Calculated properties

| compound | system | functional | remark | net areal density of Ir atoms added per cycle at 400 °C [atoms/nm²] |
|---|---|---|---|---|
| thermal ALD of Ir on Ir(100) from Ir(hfac)(CO)2, then O3, then H2 | doses: 10 Pa for 2 s then 100 Pa for 10 s then 100 Pa for 10 s, with 5 s purges, hfac: hexafluoroacetylacetonate | a mean-field microkinetic model on optB88-vdW//rev-vdW-DF2 (worse than guessing on published processes) | this model missed its lab check; the model has no sink for the precursor's carbon, so any that stays limits growth; self-limited growth; the outcome rests on a by-product's vapour pressure, which is very unsure; the cycles swing, perhaps falsely, and their mean is taken | 0.56 |